Simulation summary

Compound, Symmetry, System, Theory, Remark, Result, observed
trigonal Tl2Mg3Te4, "P-3m1, trigonal", -, r²SCAN+rVV10, -, shear modulus 18 GPa; Young's modulus 45 GPa, -
cubic MoSi, "P213, cubic", -, r2SCAN meta-GGA, -, net magnetic moment 0.00 μB per atom, -
Ba2CaIn2O6, I4/mmm, (101) surface, r2SCAN meta-GGA, -, surface energy 0.86 J/m², -
monoclinic RuIrSiP(011) slab, "P21/c, monoclinic", -, r2SCAN meta-GGA, -, work function 5.18 eV, -
Co25Al4, I-43m, -, r2SCAN meta-GGA, -, calculated band gap 0.00 eV, -
monoclinic Ca6Dy4As6S3, "C2/m, monoclinic", -, r2SCAN meta-GGA, -, formation energy -1.81 eV per atom, -
cubic TiNiCuSn(110) slab, "F-43m, cubic", -, r2SCAN meta-GGA, "on (110), with the saddle 0.10 eV below the gas", barrier to splitting gaseous H2 in r2SCAN 0 eV, -
cubic Pt7Te(111) slab, "Fm-3m, cubic", -, RPBE, -, adsorption energy of H by RPBE -0.42 eV, -
tetragonal CsGe4Nb16Te16, "P4/m, tetragonal", -, r²SCAN+rVV10, -, net magnetic moment 0.00 μB per atom, -
H4Si3O4, P21, -, r²SCAN+D4, -, calculated band gap 6.41 eV, -
rhombohedral Ru2Rh3, "R-3m, rhombohedral", -, r2SCAN meta-GGA, -, volume 13.7 Å³ per atom, -
6H-SiC(10-10) slab, "P63mc, hexagonal", -, r2SCAN meta-GGA, -, surface energy 3.59 J/m², "SiC (hexagonal, P63mc): mean surface energy = 3 J/m²"
orthorhombic Ti2AsH(150) slab, "Cmcm, orthorhombic", -, r2SCAN meta-GGA, -, work function 3.91 eV, -
NiRh4Ga3, Pmmm, -, r2SCAN meta-GGA, -, net magnetic moment 0.21 μB per atom, -
monoclinic TlBi3In7SbS18, "Pm, monoclinic", V_S^× center, HSE06+D3, -, change of the net moment by a vacancy 0.00 μB, -
LiIn5Se4S4, P-42m, -, r²SCAN+rVV10, -, volume 26.2 Å³ per atom, -
orthorhombic CsSc4Se6, "Pmm2, orthorhombic", -, r2SCAN meta-GGA, -, bulk modulus 35 GPa, -
orthorhombic LaIr2Ga3(110) slab, "Cmcm, orthorhombic", -, r2SCAN meta-GGA, -, work function 3.51 eV, -
triclinic Bi4Ta3IO16, "P1, triclinic", -, HSE06 hybrid DFT, -, calculated band gap 3.54 eV, -
hexagonal PtIn(0001) slab, "P6/mmm, hexagonal", slab: large, the study of adsorption in HSE06 (starting from r²SCAN's structures), -, adsorption energy of H by HSE06 -0.63 eV, -
Cd9Te7Se2, P-4m2, -, HSE06 hybrid DFT, -, calculated band gap 1.21 eV, -
monoclinic Au2SiTe3, "Cc, monoclinic", -, HSE06 hybrid DFT, -, formation energy -0.08 eV per atom, -
monoclinic La2MgZrO6, "P21/c, monoclinic", -, HSE06 hybrid DFT, -, net magnetic moment 0.00 μB per atom, -
orthorhombic LaBiIn2O6, "Pmn21, orthorhombic", -, HSE06 hybrid DFT, -, calculated band gap 4.02 eV, -